Relaxed structures from a DFT study of these cases:
- an O vacancy with added H near the interface of SiO2 on Si(001)
- an O vacancy near the interface of SiO2 on Si(001)

They can include metastable forms and reference structures, such as a clean host or a free molecule. Learned potentials proposed many of the starting structures, and made any amorphous part.

A periodic cell (H7O85Si166, charge +1), relaxed in r2SCAN:
258
Lattice="12.1738 0 0 0 12.1738 0 -0.3008 0.1299 29.8115" pbc="T T T"
O 5.979 6.069 0.1
Si 9.359 11.254 0.097
O 3.813 1.386 0.21
Si 2.471 8.955 0.394
Si 2.26 0.928 0.529
O 10.414 10.091 0.469
Si 4.488 5.557 0.634
Si 11.737 7.681 0.625
Si 7.115 10.565 0.62
Si 5.292 1.919 0.695
Si 11.908 3.909 0.729
Si 7.467 6.616 0.668
Si 9.56 3.283 0.887
O 9.875 0.304 1.007
Si 2.321 10.984 1.673
Si 3.522 7.343 1.82
Si 6.113 0.074 1.921
Si 1.113 2.432 1.946
Si 7.205 8.588 1.928
Si 10.907 9.434 1.912
Si 8.414 4.962 2.033
Si 12.102 5.87 1.98
Si 4.819 3.735 2.064
Si 9.658 1.393 2.213
Si 4.171 11.555 3.142
Si 5.327 8.004 3.239
Si 0.513 10.415 3.157
Si 2.917 3.136 3.312
Si 1.766 6.638 3.255
Si 9.041 9.088 3.326
Si 7.803 0.682 3.432
Si 11.578 1.777 3.445
Si 6.64 4.278 3.407
Si 10.247 5.55 3.385
Si 1.119 8.544 4.538
Si 3.541 1.213 4.559
Si 5.987 6.17 4.642
Si 4.745 9.797 4.626
Si 10.872 3.672 4.693
Si 2.36 4.912 4.72
Si 8.437 10.953 4.668
Si 12.119 12.104 4.719
Si 7.198 2.474 4.786
Si 9.646 7.336 4.759
Si 1.773 0.601 6.014
Si 5.325 1.823 6.02
Si 0.517 4.297 6.046
Si 4.195 5.517 6.042
Si 11.517 7.962 6.018
Si 2.922 9.146 5.971
Si 6.587 10.358 6.01
Si 10.255 11.547 6.046
Si 9.058 3.062 6.078
Si 7.793 6.725 6.06
Si 9.659 1.217 7.399
Si 1.137 2.444 7.369
Si 4.764 3.66 7.386
Si 8.417 4.89 7.415
Si 12.092 6.124 7.392
Si 3.556 7.342 7.381
Si 7.19 8.547 7.411
Si 10.869 9.744 7.419
Si 2.346 10.956 7.377
Si 5.974 12.181 7.38
Si 7.81 0.622 8.735
Si 11.487 1.843 8.741
Si 10.259 5.507 8.749
Si 4.156 11.559 8.748
Si 2.948 3.055 8.752
Si 6.586 4.256 8.762
Si 1.744 6.708 8.753
Si 5.372 7.928 8.775
Si 9.029 9.13 8.77
Si 0.522 10.38 8.758
Si 3.548 1.218 10.111
Si 7.213 2.437 10.118
Si 10.883 3.674 10.106
Si 2.361 4.877 10.121
Si 5.966 6.076 10.137
Si 9.621 7.289 10.134
Si 1.114 8.533 10.095
Si 4.759 9.756 10.125
Si 8.416 10.978 10.102
Si -0.085 12.213 10.116
Si 10.246 11.609 11.446
Si 1.73 0.62 11.503
Si 5.379 1.822 11.466
Si 9.047 3.076 11.462
Si 0.554 4.244 11.477
Si 4.154 5.474 11.538
Si 7.795 6.665 11.506
Si 11.465 7.912 11.452
Si 2.928 9.117 11.463
Si 6.583 10.391 11.465
Si 9.656 1.267 12.82
Si -0.045 6.082 12.797
Si 7.145 8.535 12.776
Si 10.816 9.753 12.761
Si 2.303 10.919 12.815
Si 1.169 2.447 12.904
Si 4.793 3.616 12.87
Si 8.42 4.838 12.905
Si 3.521 7.328 12.879
Si 5.986 12.208 12.862
Si 10.337 5.49 14.149
Si 8.945 9.221 14.073
Si 0.451 10.277 14.141
Si 7.83 0.739 14.202
Si 11.479 1.826 14.21
Si 5.36 7.96 14.197
Si 4.123 11.527 14.158
Si 3.032 2.972 14.304
Si 6.574 4.205 14.296
Si 1.706 6.674 14.263
Si 9.636 7.397 15.334
Si 5.957 6.13 15.516
Si 8.356 11.041 15.468
Si -0.134 12.1 15.486
Si 10.89 3.664 15.58
Si 2.506 4.874 15.613
Si 0.991 8.482 15.634
Si 4.752 9.759 15.586
Si 3.578 1.074 15.661
Si 7.158 2.401 15.795
Si 7.923 6.615 16.65
Si 0.67 4.16 16.849
Si 6.421 10.924 16.807
Si 10.254 11.353 16.8
Si 1.764 12.244 16.849
Si 8.916 3.591 16.912
Si 11.076 8.351 16.895
Si 2.804 9.317 16.852
Si 5.537 1.048 17.02
Si 4.299 5.545 17.057
O 8.423 5.142 17.191
H 0.654 6.463 17.239
O 10.693 9.858 17.353
O 2.298 10.782 17.362
O 0.272 5.666 17.666
H 4.769 4.312 17.755
O 7.855 7.672 17.892
H 10.006 12.226 17.976
O 0.997 3.309 18.191
O 3.045 8.375 18.19
O 6.887 10.192 18.216
O 1.263 0.735 18.251
O 10.949 7.529 18.327
O 9.383 3.21 18.442
Si 4.163 7.293 18.678
Si 7.041 8.701 18.834
Si 11.335 6.102 18.968
O 5.547 8.09 18.951
Si 1.592 2.073 19.072
Si 4.614 1.36 19.214
O 3.2 2.209 19.219
Si 9.85 4.308 19.559
O 4.331 12.034 19.803
O 5.613 2.173 20.198
O 0.183 6.265 20.182
O 3.758 6.712 20.16
O 7.854 8.818 20.222
O 8.591 4.922 20.355
O 0.823 2.014 20.486
O 10.853 3.521 20.525
H 2.125 11.08 20.625
O 6.155 5.775 20.749
O 7.996 1.402 20.986
H 2.406 7.791 21.004
O 10.605 0.944 21.093
O 8.83 11.126 21.137
Si 3.473 11.421 21.069
Si 11.566 2.249 21.208
Si 4.795 6.38 21.395
Si 6.609 2.065 21.471
Si 7.403 5.024 21.453
Si 8.14 9.72 21.545
Si 9.146 0.456 21.619
Si 0.461 6.943 21.637
O 1.648 8.023 21.556
O 4.189 10.106 21.681
O 6.935 3.566 21.975
O 11.285 7.697 22.067
O 3.422 0.398 22.205
O 5.142 7.738 22.179
O 4.112 5.26 22.324
O 6.716 9.927 22.269
O 0.769 5.705 22.625
O 9.136 9.012 22.581
Si 5.258 9.304 22.578
O 5.923 1.188 22.658
O 11.787 2.665 22.748
O 7.84 5.903 22.739
O 9.054 0.611 23.229
Si 4.391 1.191 23.221
O 3.915 2.728 23.179
O 9.985 4.587 23.224
Si 10.375 8.261 23.267
Si 3.916 4.272 23.593
Si 11.018 3.531 23.885
Si 8.972 5.672 23.879
Si 1.087 5.351 24.168
O 9.777 7.042 24.159
O 11.283 9.191 24.235
O 5.014 9.454 24.178
O 2.486 4.58 24.258
O 11.308 0.253 24.446
Si 9.86 0.956 24.583
O 4.281 0.49 24.684
O -0.059 4.351 24.742
O 5.072 4.529 24.701
O 10.121 2.54 24.786
O 1.72 12.024 24.948
O 1.134 6.718 25.008
O 4.819 7.072 25.113
O 8.354 5.122 25.254
Si 5.453 8.524 25.44
O 7.079 8.504 25.593
Si 0.24 12.187 25.591
Si 3.11 0.131 25.752
Si 11.187 9.416 25.849
O 9.055 0.435 25.859
Si 4.955 5.65 25.868
O 9.595 9.458 26.112
O -0.226 10.787 26.3
O 0.328 1.351 26.542
Si 1.125 7.409 26.47
O 2.274 8.549 26.486
O 11.874 8.171 26.642
Si 8.077 9.278 26.622
O 2.925 1.421 26.724
Si 7.741 5.093 26.745
O 3.33 11.029 26.716
O 3.674 5.286 26.759
O 6.281 5.785 26.769
O 7.447 10.76 26.812
O 4.831 8.993 26.864
O 7.439 3.574 27.184
Si 3.337 9.502 27.244
Si 8.275 12.105 27.164
Si 1.567 1.952 27.445
O 1.754 3.573 27.601
O 1.383 6.231 27.572
O 7.27 1.052 27.728
O 8.744 5.885 27.745
Si 2.475 5.031 27.802
O 8.169 8.478 28.021
O 9.32 11.743 28.345
Si 7.28 2.523 28.393
Si 8.744 7.157 28.785
O 3.026 9.396 28.833
O 1.273 1.23 28.869
H -0.161 4.276 29.132
O 5.891 2.606 29.239
H 6.02 10.475 29.194
O 8.56 2.798 29.336
O 3.156 5.173 29.268
O 10.274 7.426 29.314
O 0.676 8.457 29.806

A periodic cell (H7O85Si166, charge +1), relaxed in r2SCAN:
258
Lattice="12.1738 0 0 0 12.1738 0 -0.3008 0.1299 29.8115" pbc="T T T"
O 5.994 6.075 0.099
Si 9.37 11.259 0.093
O 3.826 1.391 0.204
Si 2.485 8.959 0.407
Si 2.274 0.933 0.535
O 10.43 10.102 0.471
Si 4.505 5.563 0.64
Si 11.751 7.688 0.63
Si 7.127 10.568 0.621
Si 5.306 1.921 0.693
Si 11.923 3.913 0.735
Si 7.48 6.622 0.672
Si 9.575 3.291 0.891
O 9.879 0.321 0.989
Si 2.334 10.988 1.68
Si 3.535 7.344 1.829
Si 6.125 0.077 1.922
Si 7.218 8.592 1.931
Si 10.921 9.441 1.915
Si 1.127 2.434 1.952
Si 8.427 4.968 2.036
Si 12.114 5.875 1.983
Si 4.833 3.736 2.064
Si 9.669 1.395 2.211
Si 4.185 11.557 3.147
Si 5.342 8.006 3.246
Si 0.526 10.416 3.165
Si 2.933 3.136 3.317
Si 1.778 6.638 3.261
Si 9.056 9.089 3.329
Si 7.817 0.681 3.433
Si 11.589 1.775 3.447
Si 6.654 4.279 3.409
Si 10.261 5.551 3.39
Si 1.132 8.544 4.545
Si 3.554 1.213 4.565
Si 5.999 6.169 4.647
Si 4.758 9.797 4.633
Si 10.884 3.669 4.696
Si 2.373 4.91 4.726
Si 8.45 10.953 4.672
Si -0.043 12.104 4.726
Si 7.212 2.473 4.789
Si 9.659 7.337 4.763
Si 1.787 0.599 6.022
Si 5.339 1.821 6.026
Si 4.208 5.516 6.047
Si 11.529 7.96 6.024
Si 2.936 9.144 5.978
Si 6.601 10.356 6.016
Si 9.07 3.06 6.083
Si 0.529 4.293 6.052
Si 7.806 6.722 6.064
Si 10.268 11.545 6.053
Si 9.67 1.214 7.407
Si 1.148 2.44 7.377
Si 4.776 3.658 7.391
Si 8.429 4.887 7.421
Si -0.07 6.12 7.397
Si 3.567 7.339 7.387
Si 7.202 8.542 7.415
Si 10.882 9.741 7.426
Si 2.36 10.952 7.386
Si 5.988 12.179 7.386
Si 7.822 0.618 8.745
Si 11.498 1.837 8.751
Si 2.96 3.052 8.758
Si 6.598 4.253 8.768
Si 10.272 5.502 8.755
Si 1.755 6.703 8.76
Si 5.386 7.922 8.78
Si 9.041 9.123 8.774
Si 0.535 10.373 8.766
Si 4.173 11.553 8.757
Si 3.56 1.214 10.115
Si 7.222 2.436 10.126
Si 10.896 3.669 10.115
Si 2.37 4.872 10.129
Si 5.976 6.072 10.144
Si 9.634 7.283 10.14
Si 1.125 8.526 10.105
Si 4.777 9.747 10.133
Si 8.428 10.968 10.107
Si -0.074 12.205 10.127
Si 1.744 0.618 11.508
Si 5.387 1.82 11.475
Si 9.058 3.07 11.47
Si 0.564 4.241 11.489
Si 4.162 5.471 11.545
Si 7.808 6.656 11.511
Si 11.477 7.9 11.464
Si 2.944 9.111 11.469
Si 6.603 10.376 11.478
Si 10.257 11.588 11.454
Si 9.666 1.251 12.815
Si -0.035 6.075 12.817
Si 7.174 8.52 12.797
Si 10.833 9.738 12.779
Si 2.314 10.916 12.815
Si 1.181 2.442 12.913
Si 4.789 3.612 12.881
Si 8.434 4.834 12.913
Si 3.525 7.322 12.887
Si 5.995 12.198 12.861
Si 8.979 9.182 14.112
Si 0.478 10.261 14.15
Si 7.842 0.717 14.194
Si 11.484 1.808 14.203
Si 10.346 5.472 14.172
Si 5.376 7.945 14.197
Si 4.133 11.525 14.158
Si 3.028 2.991 14.33
Si 6.581 4.194 14.294
Si 1.715 6.679 14.281
Si 9.688 7.369 15.404
Si 5.972 6.117 15.523
Si 8.377 11.026 15.47
Si -0.122 12.087 15.476
Si 10.909 3.631 15.576
Si 2.473 4.888 15.645
Si 4.764 9.751 15.576
Si 3.581 1.075 15.66
Si 1.005 8.479 15.654
Si 7.156 2.375 15.778
Si 7.941 6.575 16.665
Si 2.821 9.319 16.848
Si 6.437 10.901 16.797
Si 10.275 11.342 16.801
Si 1.769 12.237 16.843
Si 8.92 3.537 16.886
Si 0.624 4.238 16.897
Si 5.545 1.025 17.015
Si 11.155 8.347 16.961
Si 4.298 5.542 17.051
O 8.422 5.089 17.212
O 10.708 9.856 17.373
O 2.325 10.787 17.361
O 0.105 5.606 17.651
H 4.771 4.322 17.773
O 7.869 7.608 17.933
H 10.025 12.228 17.97
O 1.044 3.299 18.168
O 3.087 8.402 18.197
O 6.904 10.153 18.201
O 1.261 0.711 18.256
O 9.348 3.135 18.44
O 11.01 7.604 18.464
Si 4.18 7.293 18.662
Si 11.22 6.046 18.774
Si 7.06 8.673 18.837
Si 1.604 2.064 19.041
O 5.569 8.066 18.994
Si 4.629 1.349 19.207
O 3.208 2.179 19.226
Si 9.762 4.3 19.494
O 4.367 12.03 19.83
O 5.604 2.192 20.197
O 3.737 6.723 20.155
O 7.881 8.823 20.224
O -0.056 5.962 20.295
O 8.534 4.833 20.381
O 0.82 2.037 20.462
O 10.921 3.634 20.457
H 11.93 5.035 20.617
H 2.127 11.099 20.6
H 2.341 7.641 20.732
O 6.128 5.774 20.753
O 10.564 1.027 21.04
O 7.979 1.458 21.004
O 1.518 7.991 21.119
O 8.81 11.17 21.111
Si 3.469 11.43 21.069
Si 11.563 2.291 21.155
Si 4.774 6.396 21.39
Si 6.572 2.079 21.483
Si 7.354 5.008 21.472
Si 8.132 9.757 21.525
Si 9.127 0.497 21.602
Si 0.41 6.976 21.619
O 4.156 10.111 21.708
O 6.86 3.575 22.032
O 11.264 7.75 22.038
O 3.393 0.403 22.213
O 5.128 7.749 22.182
O 6.702 9.946 22.241
O 4.082 5.281 22.324
O 0.826 5.802 22.626
O 9.137 9.086 22.586
Si 5.251 9.316 22.576
O 5.902 1.17 22.653
O 11.777 2.734 22.692
O 7.816 5.913 22.734
O 9.08 0.621 23.214
Si 4.372 1.19 23.221
O 3.913 2.735 23.175
O 9.978 4.624 23.192
Si 10.356 8.307 23.263
Si 3.915 4.279 23.586
Si 11.007 3.565 23.855
Si 8.956 5.696 23.865
O 9.764 7.069 24.123
O 2.476 4.578 24.247
Si 1.103 5.386 24.178
O 11.302 9.196 24.227
O 5.03 9.465 24.179
O 11.336 0.287 24.433
Si 9.879 0.972 24.57
O 4.28 0.499 24.689
O -0.073 4.401 24.7
O 5.069 4.544 24.691
O 10.128 2.564 24.753
O 1.159 6.745 25.017
O 1.73 12.025 24.963
O 4.82 7.086 25.113
O 8.368 5.14 25.248
Si 5.462 8.535 25.442
O 7.088 8.507 25.595
Si 0.25 12.205 25.594
Si 3.119 0.141 25.767
Si 11.194 9.429 25.846
O 9.085 0.451 25.852
Si 4.957 5.663 25.863
O 9.601 9.454 26.089
O -0.235 10.807 26.292
O 0.336 1.368 26.544
Si 1.141 7.431 26.488
O 2.286 8.571 26.498
O 11.885 8.187 26.639
Si 8.086 9.288 26.62
O 2.931 1.436 26.729
Si 7.75 5.109 26.743
O 3.673 5.296 26.749
O 3.348 11.044 26.733
O 6.287 5.794 26.756
O 7.466 10.777 26.788
O 4.845 9.004 26.867
O 7.454 3.591 27.182
Si 8.297 12.117 27.155
Si 3.356 9.517 27.262
Si 1.575 1.964 27.456
O 1.759 3.587 27.6
O 1.393 6.244 27.576
O 7.297 1.069 27.713
O 8.752 5.912 27.732
Si 2.486 5.042 27.809
O 8.186 8.5 28.023
O 9.335 11.738 28.336
Si 7.297 2.536 28.392
Si 8.756 7.174 28.788
O 3.047 9.401 28.846
O 1.283 1.238 28.874
H -0.149 4.278 29.137
O 5.906 2.605 29.233
H 6.036 10.478 29.191
O 8.577 2.815 29.332
O 3.174 5.183 29.266
O 10.289 7.438 29.311
O 0.692 8.461 29.806

A periodic cell (H7O85Si166, charge +3), relaxed in HSE06:
258
Lattice="12.1738 0 0 0 12.1738 0 -0.3008 0.1299 29.8115" pbc="T T T"
O 0.955 8.334 0.032
O 5.966 6.093 0.116
Si 9.354 11.265 0.132
O 3.82 1.391 0.227
Si 2.444 8.961 0.432
O 10.424 10.129 0.525
Si 2.272 0.925 0.553
Si 4.477 5.572 0.642
Si 5.301 1.932 0.693
Si 7.453 6.636 0.68
Si 11.716 7.694 0.664
Si 7.114 10.576 0.653
Si 11.901 3.923 0.766
Si 9.555 3.311 0.921
O 9.837 0.353 0.997
Si 2.319 10.991 1.71
Si 3.508 7.349 1.841
Si 6.109 0.092 1.939
Si 1.112 2.435 1.959
Si 12.089 5.882 2.013
Si 7.196 8.6 1.952
Si 10.902 9.447 1.956
Si 4.815 3.746 2.065
Si 8.404 4.989 2.054
Si 9.645 1.411 2.23
Si 0.512 10.422 3.193
Si 4.172 11.567 3.164
Si 2.915 3.144 3.32
Si 1.757 6.647 3.28
Si 5.315 8.017 3.256
Si 6.629 4.295 3.419
Si 10.235 5.564 3.409
Si 9.028 9.097 3.354
Si 7.795 0.695 3.453
Si 11.575 1.779 3.454
Si 3.533 1.225 4.574
Si 1.116 8.552 4.565
Si 4.74 9.809 4.648
Si 10.862 3.676 4.697
Si 2.353 4.915 4.734
Si 5.977 6.186 4.655
Si 8.425 10.965 4.688
Si 12.11 12.113 4.743
Si 7.186 2.49 4.799
Si 9.636 7.347 4.784
Si 1.767 0.609 6.032
Si 5.313 1.84 6.034
Si 11.508 7.974 6.036
Si 2.918 9.157 5.992
Si 6.579 10.372 6.031
Si 9.049 3.074 6.085
Si 0.503 4.302 6.052
Si 4.187 5.532 6.052
Si 7.782 6.738 6.078
Si 10.244 11.557 6.063
Si 9.642 1.228 7.407
Si 1.119 2.451 7.376
Si 4.756 3.681 7.395
Si 8.409 4.899 7.423
Si 12.079 6.132 7.397
Si 3.548 7.351 7.395
Si 7.187 8.563 7.428
Si 10.86 9.755 7.436
Si 2.337 10.962 7.4
Si 5.961 12.2 7.393
Si 7.796 0.64 8.747
Si 11.469 1.847 8.748
Si 2.928 3.086 8.743
Si 6.584 4.261 8.772
Si 10.248 5.521 8.754
Si 1.726 6.72 8.757
Si 5.372 7.932 8.781
Si 9.023 9.152 8.792
Si 0.509 10.385 8.779
Si 4.149 11.572 8.765
Si 12.065 0.044 10.132
Si 3.527 1.256 10.09
Si 7.207 2.448 10.14
Si 10.87 3.685 10.1
Si 2.329 4.894 10.126
Si 5.97 6.08 10.141
Si 9.611 7.303 10.144
Si 1.094 8.53 10.112
Si 4.769 9.758 10.13
Si 8.408 11.008 10.12
Si 2.93 9.125 11.445
Si 1.709 0.682 11.478
Si 5.351 1.822 11.458
Si 9.053 3.096 11.475
Si 0.516 4.264 11.487
Si 4.144 5.475 11.511
Si 7.794 6.672 11.522
Si 11.441 7.913 11.481
Si 6.593 10.381 11.485
Si 10.224 11.638 11.486
Si 2.313 10.977 12.727
Si 4.75 3.615 12.848
Si -0.106 6.072 12.839
Si 3.527 7.324 12.845
Si 7.177 8.532 12.82
Si 10.775 9.756 12.778
Si 5.95 12.195 12.847
Si 9.682 1.326 12.867
Si 1.128 2.482 12.921
Si 8.436 4.855 12.923
Si 0.456 10.415 14.014
Si 7.803 0.744 14.134
Si 6.557 4.202 14.227
Si 1.715 6.659 14.195
Si 5.359 7.942 14.191
Si 8.966 9.166 14.184
Si 4.084 11.498 14.152
Si 11.473 1.943 14.329
Si 3 2.973 14.294
Si 10.295 5.494 14.283
Si 0.97 8.569 15.353
Si 8.311 11.071 15.418
Si 5.987 6.096 15.484
Si -0.139 12.148 15.48
Si 3.529 1.047 15.635
Si 2.468 4.874 15.58
Si 9.698 7.372 15.579
Si 4.707 9.708 15.603
Si 7.084 2.397 15.69
Si 10.935 3.784 15.834
Si 2.65 9.285 16.739
Si 6.372 10.945 16.734
Si 10.2 11.426 16.73
Si 7.857 6.633 16.75
Si 11.32 8.534 16.836
Si 1.746 12.21 16.866
Si 5.498 1.048 16.952
Si 8.831 3.386 16.953
Si 4.297 5.516 16.967
Si 0.776 4.431 17.104
O 10.609 9.926 17.252
O 2.22 10.706 17.394
O 8.304 5.051 17.527
H 4.745 4.326 17.752
H 9.973 0.114 17.923
O 0.813 5.854 17.924
O 7.58 7.553 18.063
O 6.846 10.201 18.133
O 1.134 3.334 18.248
O 2.546 8.009 18.197
O 1.337 0.734 18.278
O 11.969 8.161 18.301
O 8.808 2.689 18.457
H 8.159 5.066 18.495
Si 4.05 7.19 18.63
Si 1.019 7.231 18.701
O 5.216 8.304 18.815
Si 6.794 8.757 18.825
Si 1.666 2.074 19.091
Si 4.664 1.31 19.172
O 3.273 2.171 19.32
O 4.414 11.995 19.783
Si 9.027 3.009 20.007
O 5.785 2.067 20.121
O 3.776 6.579 20.097
O 7.548 8.928 20.237
O 10.573 3.063 20.348
O 8.304 4.411 20.342
O 1.107 7.034 20.259
O 0.827 1.973 20.48
H 2.249 10.951 20.606
O 6.119 5.733 20.724
O 8.253 1.768 20.999
Si 3.58 11.358 21.05
O 10.69 0.689 21.201
Si 11.575 2.082 21.19
O 8.461 11.296 21.173
Si 4.742 6.332 21.381
Si 6.55 2.065 21.519
Si 7.253 4.922 21.508
Si 8.042 9.742 21.548
Si 9.193 0.422 21.723
O 4.388 10.113 21.666
Si 0.798 7.207 21.832
O 11.452 7.712 21.986
O 6.713 3.527 22.139
O 3.472 0.34 22.179
O 5.108 7.679 22.16
O 9.337 9.126 22.246
O 4.122 5.187 22.308
O 1.897 8.26 22.378
O 0.926 5.759 22.547
O 5.993 1.023 22.598
O 6.804 9.726 22.557
O 11.72 2.687 22.659
O 7.818 5.843 22.675
Si 5.271 9.211 22.657
O 4.067 2.654 23.137
Si 10.438 8.301 23.089
Si 4.435 1.094 23.221
O 9.955 4.591 23.172
O 9.021 0.692 23.279
H 1.896 8.438 23.32
Si 3.959 4.194 23.58
Si 11.01 3.563 23.83
Si 8.967 5.702 23.825
O 9.719 7.116 23.926
Si 1.17 5.326 24.09
O 11.278 9.202 24.135
O 2.495 4.433 24.191
O 4.897 9.36 24.22
O 11.308 0.284 24.441
Si 9.882 1.004 24.645
O -0.044 4.395 24.621
O 4.295 0.425 24.678
O 5.089 4.497 24.688
O 10.151 2.587 24.775
O 1.267 6.683 24.948
O 1.721 11.995 24.928
O 8.394 5.212 25.234
O 4.8 7.02 25.165
Si 5.409 8.479 25.501
O 7.033 8.511 25.612
Si 0.244 12.153 25.582
Si 11.169 9.367 25.764
Si 3.104 12.268 25.754
O 9.086 0.481 25.904
Si 4.958 5.587 25.889
O 9.58 9.394 26.022
O -0.246 10.734 26.223
Si 1.145 7.362 26.426
O 11.87 8.094 26.495
O 2.253 8.535 26.487
O 0.34 1.29 26.557
Si 8.077 9.277 26.606
O 2.923 1.393 26.701
Si 7.778 5.099 26.74
O 3.677 5.177 26.747
O 3.313 10.994 26.708
O 6.294 5.731 26.76
O 7.488 10.777 26.772
O 4.794 8.956 26.915
O 7.513 3.567 27.157
Si 8.292 12.113 27.198
Si 3.303 9.482 27.278
Si 1.577 1.907 27.464
O 1.387 6.177 27.509
O 1.75 3.528 27.618
O 7.297 1.067 27.745
O 8.75 5.913 27.74
Si 2.477 4.985 27.806
O 8.191 8.496 28.006
Si 7.301 2.547 28.401
O 9.322 11.717 28.369
Si 8.74 7.177 28.796
O 1.3 1.182 28.878
O 2.974 9.4 28.851
O 5.9 2.616 29.227
H -0.175 4.293 29.168
H 6.031 10.488 29.219
O 3.151 5.197 29.258
O 10.259 7.446 29.341
O 8.557 2.853 29.356
